Relaxed structures from a DFT study of interstitial H near the interface of orthorhombic HfO2(100) on amorphous SiO2

They can include metastable forms and reference structures, such as a clean host or a free molecule. Learned potentials proposed many of the starting structures, and made any amorphous part.

A periodic cell (HHf100O348Si74, charge +1), relaxed in HSE06:
523
Lattice="11.312 11.2991 0 -11.2096 11.2991 0 0 0 25.829" pbc="T T T"
O -1.611 7.988 0.011
O -0.087 10.235 0.035
O -1.572 19.278 0.009
O -0.039 21.53 0.037
O -4.455 12.333 0.129
O 6.766 12.398 0.146
O 2.859 6.027 0.187
O -6.327 7.646 0.212
O 4.93 7.713 0.198
O 2.919 17.319 0.173
O 0.32 6.755 0.337
O -4.02 8.832 0.251
O 7.236 8.866 0.258
O -1.922 13.217 0.281
O 9.325 13.215 0.289
O 0.375 18.064 0.329
O -8.804 10.93 0.38
O 2.449 10.941 0.378
O 4.917 15.454 0.427
O -6.327 15.458 0.653
Hf -2.2 4.124 0.944
Hf 1.049 4.935 0.919
Hf -8.798 13.142 0.942
Hf 2.459 13.152 0.932
Hf -2.133 15.412 0.932
Hf 1.136 16.259 0.939
Hf -7.714 9.293 1.077
Hf 3.547 9.338 1.096
Hf 0.007 8.582 1.18
Hf 0.048 19.878 1.186
Hf 4.614 5.99 1.271
Hf -4.435 10.644 1.269
Hf 6.812 10.711 1.253
Hf -5.277 13.996 1.315
Hf 4.675 17.184 1.288
Hf -3.054 7.385 1.405
Hf -0.767 11.912 1.423
Hf 10.477 11.912 1.422
Hf 5.931 14.1 1.354
Hf -3.011 18.696 1.392
O -2.483 10.715 1.748
O 8.759 10.711 1.747
O -0.408 3.699 1.836
O -6.979 12.859 1.766
O 4.276 12.906 1.782
O -0.351 15.011 1.842
O -4.701 6.201 1.883
O 1.864 8.431 1.905
O -4.66 17.471 1.905
O 1.905 19.732 1.896
O 0.946 1.103 2.444
O 2.005 3.425 2.431
O -5.944 10.061 2.408
O 5.331 10.06 2.399
O 1.005 12.401 2.444
O -3.554 14.65 2.407
O 7.726 14.63 2.417
O 2.066 14.71 2.418
O -1.315 19.214 2.548
O -2.397 5.601 2.569
O -7.101 7.891 2.637
O -1.351 7.905 2.553
O 4.165 7.89 2.621
O -2.328 16.913 2.566
O -0.251 10.195 2.666
O -4.734 12.322 2.714
O 6.515 12.326 2.717
O 3.288 16.877 2.673
O -0.214 21.499 2.668
O 3.404 5.561 2.766
O 0.792 17.422 2.942
O 0.779 6.095 2.953
O 7.489 8.621 2.989
O -3.776 8.677 2.961
O -8.249 10.674 3.024
O 3.027 10.677 3.005
O 5.354 15.297 3.036
O -1.495 1.622 3.105
O -1.431 12.933 3.098
O -5.893 15.019 3.238
Hf 0.232 2.827 3.604
Hf -4.222 5.101 3.642
Hf 2.432 7.301 3.614
Hf -6.634 11.797 3.588
Hf 4.652 11.816 3.598
Hf 0.327 14.148 3.601
Hf 2.482 18.604 3.61
Hf -2.003 9.662 3.706
Hf 9.245 9.661 3.71
Hf -4.075 16.457 3.664
Hf -0.975 6.275 4.008
Hf -5.621 8.562 3.962
Hf 5.647 8.557 3.962
Hf -10.006 10.835 3.979
Hf 1.272 10.839 3.973
Hf -3.25 13.096 4.013
Hf 7.969 13.112 4.017
H -5.557 14.506 3.985
Hf 3.481 15.362 4.013
Hf -0.905 17.59 4.012
Hf 3.301 4.053 4.074
O -0.964 4.223 4.51
O -5.443 6.511 4.48
O 5.835 6.488 4.481
O 1.269 8.747 4.505
O -3.178 11.069 4.523
O 8.069 11.059 4.521
O -7.751 13.25 4.464
O 3.537 13.265 4.452
O -0.906 15.527 4.511
O 1.298 20.048 4.501
O 0.506 1.28 5.016
O -1.722 8.078 5.036
O -6.209 10.325 5.016
O 5.048 10.313 5.009
O 0.565 12.589 5.008
O -3.941 14.869 5.029
O -1.67 19.376 5.045
O 2.699 5.809 5.15
O 7.327 14.861 5.051
O 2.796 17.11 5.115
O 1.632 3.527 5.23
O -2.813 5.812 5.192
O 3.941 8.033 5.227
O -7.325 8.057 5.235
O -0.573 10.339 5.24
O 1.727 14.84 5.204
O -2.753 17.112 5.191
O -0.535 21.638 5.246
O -5.057 12.621 5.295
O 6.207 12.596 5.297
O 0.156 6.508 5.73
O -4.325 8.807 5.667
O 6.928 8.796 5.673
O -8.811 11.038 5.72
O 2.466 11.048 5.704
O -2.08 13.328 5.749
O 9.18 13.324 5.748
O -6.579 15.527 5.723
O 4.71 15.554 5.715
O 0.232 17.812 5.726
Hf -2.197 4.077 6.282
Hf 4.554 6.309 6.272
Hf 0.076 8.596 6.256
Hf -4.439 10.864 6.263
Hf 6.825 10.856 6.265
Hf -8.923 13.072 6.28
Hf 2.348 13.094 6.259
Hf -2.126 15.369 6.289
Hf 4.609 17.625 6.267
Hf 0.128 19.9 6.26
Hf -3.174 7.402 6.58
Hf -7.622 9.638 6.608
Hf 3.638 9.634 6.598
Hf -0.883 11.926 6.602
Hf 10.364 11.926 6.603
Hf -3.123 18.706 6.592
Hf 1.339 5.12 6.683
Hf -5.383 14.163 6.698
Hf 5.885 14.169 6.652
Hf 1.421 16.414 6.651
O -4.859 6.209 7.101
O 1.916 8.517 7.125
O -4.809 17.496 7.101
O 1.968 19.82 7.129
O -0.375 3.961 7.172
O -2.623 10.794 7.156
O 8.638 10.782 7.159
O -7.103 13.034 7.192
O 4.164 13.036 7.174
O -0.309 15.258 7.157
O 0.821 1.129 7.585
O -1.398 7.933 7.624
O -5.863 10.207 7.636
O 5.394 10.2 7.63
O 0.884 12.432 7.574
O -1.345 19.229 7.627
O 3.148 5.635 7.694
O -3.597 14.727 7.701
O 7.66 14.726 7.7
O 3.202 16.942 7.68
O -2.517 5.668 7.813
O -6.994 7.945 7.834
O 4.268 7.938 7.827
O -0.264 10.176 7.794
O -2.46 16.964 7.808
O -0.215 21.471 7.801
O 1.974 3.376 7.918
O -4.716 12.458 7.945
O 6.549 12.453 7.936
O 2.037 14.678 7.903
O 0.766 6.245 8.347
O -3.759 8.529 8.317
O 7.501 8.522 8.318
O 0.823 17.535 8.336
O -1.524 1.734 8.413
O -8.192 10.777 8.364
O 3.07 10.771 8.351
O -1.467 13.039 8.407
O -5.971 15.239 8.425
O 5.292 15.238 8.41
Hf 0.175 2.866 8.935
Hf -4.338 5.195 8.89
Hf 2.506 7.402 8.866
Hf -2.07 9.699 8.856
Hf 9.193 9.698 8.863
Hf -6.488 11.931 8.948
Hf 4.775 11.934 8.93
Hf 0.241 14.168 8.927
Hf -4.282 16.496 8.897
Hf 2.553 18.698 8.863
Hf -10.042 10.776 9.141
Hf 1.224 10.777 9.133
Hf -1.097 6.395 9.172
Hf -1.033 17.691 9.168
Hf 3.405 4.018 9.345
Hf -5.576 8.665 9.277
Hf 5.681 8.667 9.275
Hf -3.302 13.21 9.337
Hf 7.949 13.212 9.331
Hf 3.468 15.317 9.332
O 1.208 8.729 9.639
O 1.258 20.026 9.642
O -5.582 6.574 9.669
O 5.678 6.573 9.67
O -0.985 4.329 9.816
O -0.934 15.624 9.807
O -3.019 11.214 9.937
O 8.236 11.212 9.935
O -7.693 13.246 9.977
O 3.569 13.246 9.963
O 0.627 1.215 10.093
O 0.684 12.515 10.082
O 2.717 5.814 10.242
O -1.7 8.137 10.211
O -6.119 10.426 10.232
O 5.143 10.43 10.221
O 2.775 17.109 10.235
O -1.646 19.432 10.212
O -0.593 10.338 10.33
O -0.544 21.636 10.335
O -2.881 5.948 10.372
O -3.933 14.996 10.385
O 7.327 14.998 10.384
O -2.827 17.246 10.369
O -7.389 8.163 10.504
O 3.873 8.164 10.499
O 1.599 3.527 10.604
O -5.049 12.745 10.592
O 6.209 12.747 10.584
O 1.651 14.825 10.591
O -4.285 8.919 10.94
O 6.975 8.917 10.935
O -0.003 6.54 11.002
O -6.575 15.59 11.036
O 4.688 15.587 11.029
O 0.053 17.835 10.998
O -2.151 2.196 11.129
O -9.007 10.81 11.099
O 2.256 10.811 11.091
O -2.098 13.495 11.129
Hf 4.442 6.38 11.419
Hf 0.125 8.632 11.416
Hf 4.495 17.678 11.416
Hf 0.176 19.929 11.42
Hf -2.254 4.256 11.475
Hf -9.047 12.843 11.496
Hf 2.219 12.845 11.485
Hf -2.2 15.555 11.473
Hf -4.553 10.921 11.646
Hf 6.71 10.923 11.636
Hf -1.258 11.703 11.654
Hf 10.002 11.706 11.657
Hf 1.228 5.253 11.838
Hf -3.056 7.532 11.821
Hf 1.286 16.549 11.831
Hf -3.005 18.831 11.819
O -4.9 6.338 12.134
Hf -5.32 14.337 12.087
Hf 5.943 14.337 12.08
O -4.848 17.637 12.133
O 1.82 8.206 12.266
Hf -7.921 9.466 12.289
Hf 3.339 9.471 12.286
O 1.87 19.502 12.27
O -0.447 3.975 12.495
O -0.391 15.272 12.487
O 0.283 1.476 12.594
O -2.823 11.044 12.559
O 8.437 11.041 12.557
O 0.339 12.774 12.585
O 3.01 5.786 12.809
O 3.063 17.084 12.805
O -1.392 8.157 12.858
O -0.299 10.282 12.904
O -7.745 12.291 12.932
O 3.521 12.29 12.921
O -1.342 19.454 12.86
O -0.249 21.58 12.907
O -2.502 5.784 12.957
O 5.171 10.351 13.042
O -2.45 17.082 12.955
O -6.656 7.717 13.133
O 4.606 7.718 13.131
O -6.092 10.353 13.05
O -5.13 12.556 13.094
O 6.135 12.556 13.086
O 1.894 3.268 13.239
O 1.952 14.566 13.225
O -3.755 15.088 13.193
O 7.507 15.088 13.191
Si 0.283 2.864 13.398
Si 0.341 14.162 13.388
Si -5.176 7.202 13.546
Si 6.085 7.203 13.544
O -3.988 8.242 13.52
O 7.273 8.242 13.517
O -6.677 14.7 13.558
O 4.587 14.7 13.551
Si 4.838 11.806 13.742
O 0.859 17.124 13.748
O 0.807 5.83 13.756
Si -6.427 11.806 13.751
Si -0.944 9.252 13.995
Si -0.895 20.549 13.996
Si -3.462 5.136 14.116
Si -3.411 16.436 14.116
O -8.54 9.835 14.154
O 2.722 9.839 14.151
Si 2.284 6.102 14.299
Si 2.335 17.398 14.294
Si 3.161 3.492 14.361
Si 3.215 14.789 14.352
O -4.8 5.983 14.587
O -4.748 17.283 14.586
O 0.327 8.696 14.801
O -0.192 13.976 14.848
O 0.376 19.992 14.803
O -0.261 2.672 14.854
O -2.071 9.591 15.103
O 9.188 9.587 15.105
O 2.942 16.161 15.146
O 2.891 4.866 15.152
O 2.557 7.417 15.165
Si 1.897 8.9 15.154
O 2.605 18.711 15.164
Si 1.947 20.195 15.155
O -6.45 11.974 15.376
O 4.814 11.971 15.367
O -8.367 13.627 15.443
O 2.897 13.625 15.434
O -2.58 4.975 15.453
O -2.531 16.277 15.454
O -10.828 11.589 15.967
O 0.431 11.589 15.965
Si -0.238 1.755 16.183
Si -0.183 13.057 16.174
Si -7.124 13.119 16.338
Si 4.142 13.118 16.328
O -1.773 7.343 16.411
O -1.72 18.64 16.42
O -1.742 12.869 16.549
O -6.198 14.459 16.503
O 5.071 14.454 16.49
Si -2.066 8.93 16.598
O 9.52 12.855 16.576
Si -2.014 20.228 16.601
Si -1.878 5.761 16.694
O 1.82 9.507 16.672
Si -1.829 17.058 16.699
O 1.87 20.802 16.673
O -0.487 5.004 17.031
O -0.439 16.298 17.033
Si 0.586 10.445 17.126
Si 0.639 21.744 17.128
O -3.759 14.383 17.247
O 0.54 2.62 17.302
O 0.591 13.916 17.301
O 7.507 14.38 17.253
O -3.487 9.139 17.4
O 7.774 9.136 17.403
O -0.821 9.646 17.369
O -0.77 20.948 17.372
Si -5.209 14.893 17.704
Si 6.054 14.894 17.695
O -7.54 12.682 17.846
O 3.723 12.683 17.837
Si -2.572 13.465 17.794
Si 8.692 13.467 17.814
Si -0.232 3.8 18.097
O -2.662 5.571 18.077
Si -0.184 15.093 18.097
O -5.146 16.462 18.12
O 6.116 16.466 18.102
O -2.613 16.866 18.082
O -10.333 11.259 18.487
O 0.924 11.258 18.486
O -3.215 12.244 18.614
O -1.589 3.092 18.663
O 8.046 12.259 18.652
O -1.543 14.38 18.656
Si -4.21 8.905 18.861
Si 7.06 8.904 18.868
Si -3.958 5.808 18.969
O -5.672 14.062 19.006
O 5.583 14.071 18.998
Si -3.904 17.104 18.981
O -5.825 9.045 19.144
O 5.446 9.053 19.155
O 0.639 4.306 19.331
O -3.977 7.375 19.271
O 7.283 7.373 19.278
Si -6.968 13.154 19.306
Si 4.29 13.158 19.298
O 0.68 15.599 19.335
O 1.231 6.882 19.665
O 1.275 18.177 19.663
O -3.506 9.945 19.881
O 7.781 9.935 19.883
Si 0.313 10.921 19.942
Si -2.809 11.394 19.919
Si 8.463 11.391 19.941
Si 0.375 22.219 19.944
O -1.233 11.259 19.988
O 10.043 11.278 20.003
O 0.504 9.345 20.097
O -6.494 11.858 20.117
O 4.768 11.863 20.11
O 0.553 20.641 20.088
O 3.052 8.707 20.347
O -7.931 13.966 20.346
O 3.323 13.967 20.335
O -3.825 5.059 20.387
Si 1.136 5.42 20.351
O -8.211 8.698 20.353
O -3.768 16.362 20.404
Si 1.183 16.715 20.35
Si 1.524 8.211 20.545
Si 1.57 19.505 20.544
Si -6.607 8.77 20.559
Si 4.654 8.782 20.564
O 2.612 5.098 20.887
O 2.662 16.397 20.878
O -10.223 11.742 21.119
O 1.007 11.758 21.117
O -3.237 12.237 21.203
O 8.025 12.195 21.245
O -6.15 15.665 21.181
O 5.107 15.66 21.177
O -6.105 7.427 21.316
O 5.145 7.437 21.328
Si 3.55 3.907 21.386
Si 3.596 15.204 21.38
O 0.178 5.499 21.659
O -6.243 9.902 21.663
O 5.01 9.916 21.668
Si -6.527 11.477 21.69
Si 4.722 11.49 21.685
Si -4.654 15.928 21.677
Si 6.608 15.919 21.662
O 0.227 16.794 21.66
O 1.094 7.907 22.082
O 1.131 19.206 22.078
O 7.244 14.563 22.239
O -7.944 11.765 22.349
O 3.297 11.779 22.324
O -4.026 14.572 22.267
Si -3.977 12.975 22.391
Si 7.275 12.97 22.403
Si -9.518 11.959 22.535
Si 1.725 11.976 22.527
O -5.449 12.334 22.533
O 5.793 12.349 22.533
O -4.787 5.772 22.802
Si 0.451 6.605 22.814
O -4.747 17.083 22.816
Si 0.5 17.901 22.814
Si -5.821 7.021 22.857
Si 5.434 7.037 22.87
O 3.353 3.673 22.985
O 3.394 14.969 22.977
O 1.385 2.126 23.147
O 1.415 13.442 23.139
O -10.01 10.877 23.649
O 1.244 10.889 23.641
O 4.121 17.992 23.634
O 4.071 6.709 23.663
O -0.909 6.77 23.662
O -5.109 8.221 23.711
O 6.153 8.246 23.707
O -3.099 12.701 23.732
O -0.862 18.061 23.663
O 8.134 12.719 23.758
O 1.598 6.205 23.867
O 1.651 17.504 23.861
Si 2.512 2.849 24.098
Si 2.548 14.154 24.094
Si 2.864 18.252 24.648
Si 2.796 6.97 24.66
O 3.358 13.054 24.932
O -7.868 13.072 24.951
Si -1.126 6.441 25.245
O 2.615 8.489 25.17
Si -5.396 8.674 25.213
Si 5.871 8.733 25.2
Si -10.106 11.069 25.23
Si 1.151 11.078 25.221
Si -3.277 13.198 25.226
Si 7.958 13.235 25.247
Si -1.073 17.732 25.247
O 2.693 19.777 25.154
O 1.872 3.578 25.461
O -0.645 4.783 25.486
O 1.918 14.882 25.462
O -0.585 16.085 25.495
O -6.056 10.095 25.624
O 5.205 10.15 25.608
O -3.81 14.682 25.597
O 7.466 14.732 25.611
O 0.64 12.54 25.749
O 0.599 1.236 25.752
O -2.665 5.901 25.8
O -2.62 17.187 25.803
